r2SCAN+rVV10 predicts that antipolar orthorhombic (Pbca) ZrO2 with Ga on 6.25% of the cation sites and V on 6.25% of the cation sites (stress-free, one quasi-random Zr28Ga2V2O64 cell) has a cell volume normalised by the number of cation sites of 32.91 Å³.

DD-PBE0 on HSE06 geometries predicts that Ca on Al's site next to a vacancy of O in alpha-Al2O3 [R-3c] (charge 0, spin 1/2, about C1 symmetry, nucleus: Al with 5 O at 1.76 to 1.98 Å, 3.79 Å from the atom with the most spin) has a ²⁷Al nuclear quadrupole coupling constant (NQCC) of 6.26 MHz and a site spin magnetisation (Voronoi-cell integration) of 0.080 electrons.